(100)-oriented Pd₂GaSb surface in Pmn2₁, 3.7 Å film; revPBE; density of states N(E) averaged over approximately E_F ± 0.2 eV 0.476 states/eV per atom
Sn3Ge2Si in P3m1; PBEsol; density of states N(E) averaged over approximately E_F ± 0.2 eV 0.152 states/eV per atom; Hill-averaged shear modulus G_H 27.46 GPa; polycrystalline Young's modulus (Hill) 70.18 GPa; elastic constant C11 88.81 GPa; elastic constant C12 33.94 GPa; elastic constant C13 31.19 GPa
Pd (palladium), (10-10) thin film, about 9 Å thick, with Cu for the outermost Pd; PBEsol; density of states N(E) averaged over approximately E_F ± 0.2 eV 0.787 states/eV per atom
In (indium) in Im-3m, (110) surface, 13.1 Å film; PBEsol (remark: doubtful); density of states N(E) averaged over approximately E_F ± 0.2 eV 0.537 states/eV per atom